| formula | symmetry | method | result |
|---|---|---|---|
| Br6 Pu1 Rb1 Ti1 | Cc, No. 9 | r2SCAN+U+rVV10 | site moments (Pu) 4.85 μB; site moments (Ti) 1.60 μB |
| La3 Tl1 | Pm-3m, No. 221 | r2SCAN | site moments (La) 0.23 μB; site moments (Tl) -0.03 μB |